## single Ag adatom on fully H-passivated 4H-SiC(0001), one H on every outermost Si atom
r²SCAN+rVV10 results
adatom–H bond length (shortest) at the lowest-barrier diffusion transition state: 2.15 Å
z_TS − z_top(clean) for the lowest-barrier hop: 1.54 Å
q_Bader(TS), lowest-barrier hop: 0.00 e
magnitude of the adatom's Hirshfeld spin moment at the transition state of the lowest-barrier hop: 0.77 μ_B